{"formula": "Pb2 Pt1", "sg": "P31m", "xc": "SevenNet-l3i5 (machine-learned potential)", "heat of formation [eV/atom]": -0.17}
{"formula": "MnSe", "sg": "Fm-3m", "case": "on the lattice of MnS", "xc": "PBE+U", "net magnetic moment μ [Bohr magnetons per atom]": 2.43}
{"formula": "Hg1 Mg1 Te3 Zn1", "sg": "Imm2", "xc": "HSE06@PBE", "calculated electronic band gap [eV]": 1.54}
{"formula": "LaLuO3", "sg": "P3m1", "case": "-0.8% biaxial strain in the (0001) plane", "xc": "MACE-MPA-0 (machine-learned potential)", "lowest zone-center optical phonon frequency (negative if imaginary) [cm-1]": 81.78}
{"formula": "Li1 Ni1 O2", "sg": "P4/mmm", "case": "on the lattice of LiTiO2", "xc": "LAK", "DOS within ~0.2 eV of E_F [states/eV per atom]": 0.414, "average Fermi velocity [10⁵ m/s]": 3.538, "near-E_F spin polarization [%]": -16.63}
{"formula": "MgPb2S2Se", "sg": "P3m1", "xc": "HSEsol", "calculated min. direct gap [eV]": 2.114}
{"formula": "Ba3 O7 Rh1 Ta1", "sg": "I4mm", "xc": "PBEsol", "heat of formation [eV/atom]": -2.53}
{"formula": "graphite (C)", "sg": "P63/mmc", "experimental value": "C44 4.5 GPa (graphite, single crystal, 293 K), Poisson's ratio 0.31 (graphite, polycrystal, 298 K, isotropic graphite, extrapolated to zero porosity)", "xc": "GFN1-xTB (tight binding)", "elastic stiffness constant C44 [GPa]": 0.73, "Poisson's ratio (Hill)": 0.247}